Computed values

r²SCAN predicts that rhombohedral TiCr₃Na₃S₈ [R-3m, no. 166] has a mean electron effective mass of 1.60 electron masses.

r2SCAN+U+rVV10 gives hexagonal NiIBr [P6₃mc, no. 186] a mean electron effective mass of 4.10 electron masses.

r²SCAN gives rhombohedral RhLuSr₃O₆ [R-3c, no. 167] a mean electron effective mass of 6.20 electron masses.

r²SCAN predicts that rhombohedral Cd₄SeF₆ [R-3m, no. 166] has a mean electron effective mass of 0.24 electron masses.

r2SCAN+U gives tetragonal MoFe₃Sr₄O₁₂ [P4/mmm, no. 123] a mean electron effective mass of 0.96 electron masses.

r²SCAN predicts that monoclinic Sn₃Zn₂O₈ [C2/m, no. 12] has a mean electron effective mass of 0.27 electron masses.

r²SCAN predicts that hexagonal Ta₇LaO₁₉ [P-6c2, no. 188] has a mean electron effective mass of 2.10 electron masses.

r2SCAN+rVV10 predicts that monoclinic C₂H₁₂F₆N₂Si [C2/c, no. 15] has a mean electron effective mass of 1.00 electron masses.

r2SCAN+rVV10 gives Ca3HoSb3 [Cc] a mean electron effective mass of 1.30 electron masses.

r2SCAN+U gives monoclinic IrMnLi₄O₆ [C2, no. 5] a mean electron effective mass of 6.50 electron masses.

r²SCAN predicts that Na3AgH4 [Pmn21] has a mean electron effective mass of 0.69 electron masses.

r²SCAN predicts that Rb2SeOF4 [Cmcm] has a mean electron effective mass of 3.30 electron masses.

r²SCAN predicts that HgZnS2 [P3m1] has a mean electron effective mass of 0.12 electron masses.

r²SCAN predicts that cubic Cu₃Gd₃Sb₄ [I-43d, no. 220] has a mean electron effective mass of 0.29 electron masses.

r2SCAN+rVV10 gives orthorhombic FeCoS₂ [Aem2, no. 39] a mean electron effective mass of 4.20 electron masses.

r2SCAN+rVV10 predicts that monoclinic Sr₆AsP₃ [P2₁/c, no. 14] has a mean electron effective mass of 0.25 electron masses.

r2SCAN+rVV10 predicts that trigonal Eu₂Cs₃Cl₉ [P-3m1, no. 164] has a mean electron effective mass of 5.60 electron masses.

r²SCAN gives Rb2La2PuO6 [C2/m] a mean electron effective mass of 4.90 electron masses.

r2SCAN+U gives tetragonal MnMg₃₀CaO₃₂ [P4/mmm, no. 123] a mean electron effective mass of 0.37 electron masses.

r2SCAN+rVV10 predicts that orthorhombic SrLiRb₂Cl₅ [Cmc2₁, no. 36] has a mean electron effective mass of 0.49 electron masses.

r2SCAN+rVV10 gives triclinic C₂H₈AgN₂O₄Re [P-1, no. 2] a mean electron effective mass of 9.30 electron masses.

r2SCAN+U+rVV10 gives WHBr6 [P-1] a mean electron effective mass of 2.60 electron masses.

r2SCAN+U+rVV10 predicts that TlAgMnBr4 [P21/m] has a mean electron effective mass of 0.54 electron masses.

r²SCAN predicts that rhombohedral ScHo₃O₆ [R-3, no. 148] has a mean electron effective mass of 0.56 electron masses.

r²SCAN predicts that Na2MgGeO4 [Pc] has a mean electron effective mass of 0.42 electron masses.

r²SCAN predicts that monoclinic MoTe₂O₇ [P2₁/c, no. 14] has a mean electron effective mass of 3.70 electron masses.

r2SCAN+rVV10 gives triclinic C₁₄H₁₄N₄O₄ [P-1, no. 2] a mean electron effective mass of 5.10 electron masses.

r²SCAN predicts that monoclinic TaPaLi₂O₆ [P2₁/c, no. 14] has a mean electron effective mass of 8.60 electron masses.

r2SCAN+rVV10 predicts that alpha-La₂S₃ has a mean electron effective mass of 0.62 electron masses.

r²SCAN predicts that monoclinic Sn₂Ca₃Li₄N₆ [C2/m, no. 12] has a mean electron effective mass of 0.30 electron masses.

r2SCAN+rVV10 gives Sr3PbSe4 [Pmmm] a mean electron effective mass of 0.23 electron masses.

r²SCAN gives rhombohedral Zn₄SeS₃ [R3m, no. 160] a mean electron effective mass of 0.19 electron masses.